ScIn2Ga3Al6P12 [P1]; DFT-HSE06 (remark: doubtful: it includes the strain energy of another functional's geometry); ΔE_mix vs. Pm InGaAl2P4 and Pm ScGaAl2P4 -0.156 meV/atom